BaSrSnS$_4$ [No. 11]
functional: HSE06
formation energy: -1.5 eV/atom

HfZrGa$_2$ [No. 14]
functional: PET-MAD-S 1.6 (machine-learned potential)
formation energy: -0.7 eV/atom

Sc2Ga3 [Immm]
functional: optPBE-vdW
remark: doubtful: it includes the strain energy of another functional's geometry
formation energy: -0.5 eV/atom

Rh$_5$PtAl$_6$ [No. 65]
functional: MS0
formation energy: -1.2 eV/atom

La$_3$Cu$_2$Li$_4$ [No. 12]
functional: r²SCAN
formation energy: 0.0 eV/atom

WTaSe$_4$ [No. 35]
functional: RPA@r²SCAN
formation energy: -0.7 eV/atom

Pb$_2$Hg$_3$S$_4$Se [No. 44]
functional: GGA-PBEsol
formation energy: -0.2 eV/atom

In₄TeSeS₂ [P1]
functional: rev-vdW-DF2
formation energy: -0.5 eV/atom

MgPd$_5$Al$_4$ [No. 123]
functional: r²SCAN-L
formation energy: -0.8 eV/atom

CdZn$_4$O$_5$ [No. 139]
functional: SevenNet-0 (machine-learned potential)
formation energy: -1.2 eV/atom

Ti$_3$Ir [No. 71]
functional: r²SCAN+D3(BJ)-ATM
formation energy: -0.6 eV/atom

chromium diarsenide (CrAs$_2$) [No. 34]
functional: MACE-MPA-0+D3(BJ) (machine-learned potential)
remark: doubtful: it relaxed to a cell whose proportions differ from the given one's by over 8%
formation energy: -0.1 eV/atom

LaPd$_4$Al$_3$ [No. 166]
functional: HSE06
remark: doubtful: it includes the strain energy of another functional's geometry
formation energy: -1.0 eV/atom

Zr$_2$SnS$_6$ [No. 164]
functional: r²SCAN
remark: doubtful: it includes the strain energy of another functional's geometry
formation energy: -1.4 eV/atom

Mg3Hg3Se5Te [P3m1]
functional: PBEsol+D3
remark: doubtful: it includes the strain energy of another functional's geometry
formation energy: -0.6 eV/atom

ScCu$_2$Ni$_2$In [No. 115]
functional: PET-OMat-S (machine-learned potential)
formation energy: -0.3 eV/atom

barium titanate (BaTiO$_3$) [No. 87]
functional: vdW-DF-C09
remark: doubtful: it includes the strain energy of another functional's geometry
formation energy: -3.3 eV/atom
experimental value: BaTiO3 (P4mm): formation enthalpy = -1659.8 kJ/mol (298 K)

KZnCoH$_6$ [No. 149]
functional: GGA-PBEsol
formation energy: -0.2 eV/atom

Ba$_2$C$_2$I [No. 15]
functional: SG4
remark: doubtful: it includes the strain energy of another functional's geometry
formation energy: -0.6 eV/atom

HgRuBa₂N [#123]
functional: r²SCAN+SOC
formation energy: -0.5 eV/atom

YOs3B2 [P6/mmm]
functional: r²SCAN
formation energy: -0.4 eV/atom

Ag$_2$ZnSiSSe$_3$ [No. 8]
functional: MACE-MPA-0 (machine-learned potential)
formation energy: -0.4 eV/atom

WPBi [No. 139]
functional: r²SCAN+rVV10
formation energy: 0.0 eV/atom

CrCo$_4$Al$_3$ [No. 123]
functional: r²SCAN
formation energy: -0.4 eV/atom

Pb$_2$SnHg$_2$Te$_5$ [No. 160]
functional: vdW-DF2
remark: doubtful: it includes the strain energy of another functional's geometry
formation energy: 0.0 eV/atom

SnW2Se8 [P-3m1]
functional: vdW-DF
remark: doubtful: it includes the strain energy of another functional's geometry
formation energy: 0.0 eV/atom

thallium(I) oxide (Tl$_2$O) [No. 166]
functional: vdW-DF-cx
remark: doubtful: it includes the strain energy of another functional's geometry
formation energy: -0.7 eV/atom
experimental value: formation enthalpy = -43.18 kcal/mol (298 K)

Ir$_2$CoAl$_2$ [No. 139]
functional: HSE06
formation energy: -0.7 eV/atom

Mn$_{14}$RuCo [No. 123]
functional: vdW-DF2
remark: doubtful: it includes the strain energy of another functional's geometry
formation energy: 0.1 eV/atom

Ag4Cu3Al [I4/mmm]
functional: OFR2
formation energy: 0.0 eV/atom

Lu$_6$CN$_2$ [No. 12]
functional: MACE-MPA-0 (machine-learned potential)
formation energy: -1.0 eV/atom

Ag$_2$ZrCl$_6$ [No. 148]
functional: r²SCAN
remark: doubtful: it includes the strain energy of another functional's geometry
formation energy: -1.5 eV/atom